- PbBaNCl (Pmm2), at 6 GPa: r2SCAN meta-GGA cell length a 3.641 angstrom, lattice parameter b 5.497 angstrom, unit-cell edge length c 4.803 angstrom, density ρ 6.805 g/cm3, average nearest-neighbor distance 2.544 angstrom, minimum distance from Pb to its nearest neighbors 2.285 angstrom
- LiSrSeF (P4/nmm): DFT (PBEsol) low-frequency dielectric constant 10.5
- Fe3Co3PdNi5 (Pmm2), at 12 GPa: SOGGA magnetization M 1.36 Bohr magnetons per atom
- InTi<sub>2</sub>N (R3m), -4.5% biaxial strain in the (11-20) plane, other dimensions held: r2SCAN meta-GGA average nearest-neighbor distance 2.229 angstrom, minimum distance from In to its nearest neighbors 2.842 angstrom, longest In bond length in the first coordination shell 3.064 angstrom
- ScMnIr (Imma): DFT (PBEsol) volume per atom 15.2 Å3/atom
- Sn<sub>2</sub>AlAu<sub>9</sub> (P4/mmm): DFT (PBEsol) volume per atom 17.8 Å3/atom
- C<sub>22</sub>H<sub>12</sub>Se<sub>4</sub> (P-1): DD-RSH-CAM+SOC theoretical smallest direct gap 3.088 eV
- Co3Pd4Ni (Pmm2), +1% uniaxial strain along [010]: HSE06 hybrid DFT electronic DOS in a window of about ±0.2 eV centered on the Fermi energy 0.382 states/eV per atom, spin polarization ratio near the Fermi energy -46.85 %, largest local magnetic moment (spin contribution) 2.439 Bohr magnetons